Calculated properties

Calculations on Co7Cu in Imm2 with PBEsol yield a volume of 10.5 Å³/atom.
With r²SCAN+SOC, we obtain for a (100)-oriented barium trisulfide surface in #41 (film thickness 3.4 Å) an electron affinity of 2.89 eV.